First-principles data

Within phonons alone in PBEsol, with the spins held in order, at 300 K, MnPd3Ge2 in Pmc21 is found to have a phonon-limited resistivity at 300 K of 30.94 μΩ cm and a phonon-limited mean free path of electrons at 300 K of 10.6 nm. Within phonons alone in r2SCAN, at 300 K, InTi₃N₂ in P6₃/mmc (spin-orbit: if heavy) is found to have a phonon-limited resistivity at 300 K of 77.07 μΩ cm and a mean free path of electrons at 300 K in r2SCAN, with any correction for spin-orbit coupling of 2.6 nm. Sc3SiSe2 in C2/m (spin-orbit: if heavy) was studied in phonons alone in r2SCAN, at 300 K, where its phonon-limited resistivity at 300 K equals 19.47 μΩ cm and its mean free path of electrons at 300 K in r2SCAN, with any correction for spin-orbit coupling equals 10.5 nm. Within the Boltzmann equation for a metal (on r2SCAN's electron-phonon coupling, with PBEsol's spin-orbit correction), Sc₃IrAg₂ in P3̄m1 (spin-orbit: if heavy) is found to have a phonon-limited resistivity at 300 K of 28.36 μΩ cm, a phonon-limited resistivity at 300 K along the best direction in r2SCAN, with any correction for spin-orbit coupling of 27.27 μΩ cm, a ratio of the highest to the lowest resistivity by direction in r2SCAN, with any correction for spin-orbit coupling of 1.13, a mean free path of electrons at 300 K in r2SCAN, with any correction for spin-orbit coupling of 4.6 nm, a Drude lifetime of the electrons at 300 K in r2SCAN, with any correction for spin-orbit coupling of 9.7 fs and a resistivity at 300 K of a square wire 8 nm wide in r2SCAN, with any correction for spin-orbit coupling of 41.4 μΩ cm. Within phonons alone in r2SCAN, at 300 K, Zr₃InN in Cmcm (spin-orbit: if heavy) is found to have a phonon-limited resistivity at 300 K of 33.31 μΩ cm and a mean free path of electrons at 300 K in r2SCAN, with any correction for spin-orbit coupling of 5.5 nm. Within phonons alone in r2SCAN, at 300 K, Ni2ZrGe in Pnma (spin-orbit: if heavy) is found to have a phonon-limited resistivity at 300 K of 58.49 μΩ cm and a mean free path of electrons at 300 K in r2SCAN, with any correction for spin-orbit coupling of 3.8 nm. ScHfMo₄ in F4̄3m (spin-orbit: if heavy) was studied in the Boltzmann equation for a metal (on r2SCAN's electron-phonon coupling, with PBEsol's spin-orbit correction), where its phonon-limited resistivity at 300 K equals 18.72 μΩ cm, its phonon-limited resistivity at 300 K along the best direction in r2SCAN, with any correction for spin-orbit coupling equals 18.72 μΩ cm, its ratio of the highest to the lowest resistivity by direction in r2SCAN, with any correction for spin-orbit coupling equals 1.00, its mean free path of electrons at 300 K in r2SCAN, with any correction for spin-orbit coupling equals 6.1 nm, its Drude lifetime of the electrons at 300 K in r2SCAN, with any correction for spin-orbit coupling equals 10.3 fs and its resistivity at 300 K of a square wire 8 nm wide in r2SCAN, with any correction for spin-orbit coupling equals 32.2 μΩ cm. PaSc₃Pd₁₂ in Im3̄m (spin-orbit: if heavy) was studied in the Boltzmann equation for a metal (on r2SCAN's electron-phonon coupling, with PBEsol's spin-orbit correction), where its phonon-limited resistivity at 300 K equals 14.65 μΩ cm, its phonon-limited resistivity at 300 K along the best direction in r2SCAN, with any correction for spin-orbit coupling equals 14.65 μΩ cm, its ratio of the highest to the lowest resistivity by direction in r2SCAN, with any correction for spin-orbit coupling equals 1.00, its mean free path of electrons at 300 K in r2SCAN, with any correction for spin-orbit coupling equals 40.8 nm, its Drude lifetime of the electrons at 300 K in r2SCAN, with any correction for spin-orbit coupling equals 85.8 fs and its resistivity at 300 K of a square wire 8 nm wide in r2SCAN, with any correction for spin-orbit coupling equals 51.8 μΩ cm. DyYFe₄ in F4̄3m was studied in phonons alone in PBEsol, with the spins held in order, at 300 K (remark: relaxed again to a volume 9% smaller than its try's), where its phonon-limited resistivity at 300 K equals 26.04 μΩ cm and its phonon-limited mean free path of electrons at 300 K equals 4.4 nm. WMo₂MnB₄ in Imm2 was studied in phonons alone in PBEsol, with the spins held in order, at 300 K, where its phonon-limited resistivity at 300 K equals 22.45 μΩ cm and its phonon-limited mean free path of electrons at 300 K equals 7.3 nm. Ti₃Nb₂Mo in C2/m (spin-orbit: if heavy) was studied in phonons alone in r2SCAN, at 300 K, where its phonon-limited resistivity at 300 K equals 70.80 μΩ cm and its mean free path of electrons at 300 K in r2SCAN, with any correction for spin-orbit coupling equals 1.8 nm. Within phonons alone in r2SCAN, at 300 K, Nb₃C₂ in R3̄m (spin-orbit: if heavy) is found to have a phonon-limited resistivity at 300 K of 17.07 μΩ cm and a mean free path of electrons at 300 K in r2SCAN, with any correction for spin-orbit coupling of 7.6 nm. Within the Boltzmann equation for a metal (on r2SCAN's electron-phonon coupling, with PBEsol's spin-orbit correction), TlSn2Te3 in P-3m1 (spin-orbit: if heavy) is found to have a phonon-limited resistivity at 300 K of 116.08 μΩ cm, a phonon-limited resistivity at 300 K along the best direction in r2SCAN, with any correction for spin-orbit coupling of 101.09 μΩ cm, a ratio of the highest to the lowest resistivity by direction in r2SCAN, with any correction for spin-orbit coupling of 1.24, a mean free path of electrons at 300 K in r2SCAN, with any correction for spin-orbit coupling of 2.4 nm, a Drude lifetime of the electrons at 300 K in r2SCAN, with any correction for spin-orbit coupling of 4.0 fs and a resistivity at 300 K of a square wire 8 nm wide in r2SCAN, with any correction for spin-orbit coupling of 128.7 μΩ cm. Within the Boltzmann equation for a metal (on r2SCAN's electron-phonon coupling, with PBEsol's spin-orbit correction), ordered Hf₀.₅Ti₀.₅N in P6₃/mmc (spin-orbit: if heavy) is found to have a phonon-limited resistivity at 300 K of 46.16 μΩ cm, a phonon-limited resistivity at 300 K along the best direction in r2SCAN, with any correction for spin-orbit coupling of 26.57 μΩ cm, a ratio of the highest to the lowest resistivity by direction in r2SCAN, with any correction for spin-orbit coupling of 2.75, a mean free path of electrons at 300 K in r2SCAN, with any correction for spin-orbit coupling of 4.6 nm, a Drude lifetime of the electrons at 300 K in r2SCAN, with any correction for spin-orbit coupling of 9.5 fs and a resistivity at 300 K of a square wire 8 nm wide in r2SCAN, with any correction for spin-orbit coupling of 34.4 μΩ cm. Within phonons alone in PBEsol, with the spins held in order, at 300 K, Fe₅B₂ in Cmmm is found to have a phonon-limited resistivity at 300 K of 16.92 μΩ cm and a phonon-limited mean free path of electrons at 300 K of 8.3 nm. Within the Boltzmann equation for a metal (on r2SCAN's electron-phonon coupling, with PBEsol's spin-orbit correction), Ba₂Au₃Zn in Imm2 (spin-orbit: if heavy) is found to have a phonon-limited resistivity at 300 K of 36.46 μΩ cm, a phonon-limited resistivity at 300 K along the best direction in r2SCAN, with any correction for spin-orbit coupling of 30.86 μΩ cm, a ratio of the highest to the lowest resistivity by direction in r2SCAN, with any correction for spin-orbit coupling of 1.76, a mean free path of electrons at 300 K in r2SCAN, with any correction for spin-orbit coupling of 5.8 nm, a Drude lifetime of the electrons at 300 K in r2SCAN, with any correction for spin-orbit coupling of 8.6 fs and a resistivity at 300 K of a square wire 8 nm wide in r2SCAN, with any correction for spin-orbit coupling of 41.8 μΩ cm. Within phonons alone in r2SCAN, at 300 K, ordered YSe₀.₈S₀.₂ in R3̄m (spin-orbit: if heavy) is found to have a phonon-limited resistivity at 300 K of 47.97 μΩ cm and a mean free path of electrons at 300 K in r2SCAN, with any correction for spin-orbit coupling of 3.0 nm. WSi in P2₁3 (spin-orbit: if heavy) was studied in the Boltzmann equation for a metal (on r2SCAN's electron-phonon coupling, with PBEsol's spin-orbit correction), where its phonon-limited resistivity at 300 K equals 88.29 μΩ cm, its phonon-limited resistivity at 300 K along the best direction in r2SCAN, with any correction for spin-orbit coupling equals 88.29 μΩ cm, its ratio of the highest to the lowest resistivity by direction in r2SCAN, with any correction for spin-orbit coupling equals 1.00, its mean free path of electrons at 300 K in r2SCAN, with any correction for spin-orbit coupling equals 1.6 nm, its Drude lifetime of the electrons at 300 K in r2SCAN, with any correction for spin-orbit coupling equals 4.0 fs and its resistivity at 300 K of a square wire 8 nm wide in r2SCAN, with any correction for spin-orbit coupling equals 97.1 μΩ cm. Within phonons alone in r2SCAN, at 300 K, YZr₂Ru₃ in P3̄m1 (spin-orbit: if heavy) is found to have a phonon-limited resistivity at 300 K of 4.26 μΩ cm and a mean free path of electrons at 300 K in r2SCAN, with any correction for spin-orbit coupling of 36.8 nm. Within the Boltzmann equation for a metal (on r2SCAN's electron-phonon coupling, with PBEsol's spin-orbit correction), HfZr₂N in C222₁ (spin-orbit: if heavy) is found to have a phonon-limited resistivity at 300 K of 67.83 μΩ cm, a phonon-limited resistivity at 300 K along the best direction in r2SCAN, with any correction for spin-orbit coupling of 47.27 μΩ cm, a ratio of the highest to the lowest resistivity by direction in r2SCAN, with any correction for spin-orbit coupling of 2.01, a mean free path of electrons at 300 K in r2SCAN, with any correction for spin-orbit coupling of 6.0 nm, a Drude lifetime of the electrons at 300 K in r2SCAN, with any correction for spin-orbit coupling of 16.4 fs and a resistivity at 300 K of a square wire 8 nm wide in r2SCAN, with any correction for spin-orbit coupling of 71.0 μΩ cm. Sc3NbPd12 in Im-3m (spin-orbit: if heavy) was studied in phonons alone in r2SCAN, at 300 K, where its phonon-limited resistivity at 300 K equals 11.39 μΩ cm and its mean free path of electrons at 300 K in r2SCAN, with any correction for spin-orbit coupling equals 32.9 nm. Within the Boltzmann equation for a metal (on r2SCAN's electron-phonon coupling, with PBEsol's spin-orbit correction), HfTaAlC in P6₃mc (spin-orbit: if heavy) is found to have a phonon-limited resistivity at 300 K of 18.56 μΩ cm, a phonon-limited resistivity at 300 K along the best direction in r2SCAN, with any correction for spin-orbit coupling of 17.07 μΩ cm, a ratio of the highest to the lowest resistivity by direction in r2SCAN, with any correction for spin-orbit coupling of 1.32, a mean free path of electrons at 300 K in r2SCAN, with any correction for spin-orbit coupling of 11.1 nm, a Drude lifetime of the electrons at 300 K in r2SCAN, with any correction for spin-orbit coupling of 17.6 fs and a resistivity at 300 K of a square wire 8 nm wide in r2SCAN, with any correction for spin-orbit coupling of 35.5 μΩ cm. Within the Boltzmann equation for a metal (on r2SCAN's electron-phonon coupling, with PBEsol's spin-orbit correction), Sn4SbTe3 in R-3m (spin-orbit: if heavy) is found to have a phonon-limited resistivity at 300 K of 59.76 μΩ cm, a phonon-limited resistivity at 300 K along the best direction in r2SCAN, with any correction for spin-orbit coupling of 58.61 μΩ cm, a ratio of the highest to the lowest resistivity by direction in r2SCAN, with any correction for spin-orbit coupling of 1.03, a mean free path of electrons at 300 K in r2SCAN, with any correction for spin-orbit coupling of 4.6 nm, a Drude lifetime of the electrons at 300 K in r2SCAN, with any correction for spin-orbit coupling of 5.2 fs and a resistivity at 300 K of a square wire 8 nm wide in r2SCAN, with any correction for spin-orbit coupling of 89.8 μΩ cm. Within phonons alone in r2SCAN, at 300 K, SrNi₃Ga₂ in Cmmm (spin-orbit: if heavy) is found to have a phonon-limited resistivity at 300 K of 22.31 μΩ cm and a mean free path of electrons at 300 K in r2SCAN, with any correction for spin-orbit coupling of 5.8 nm.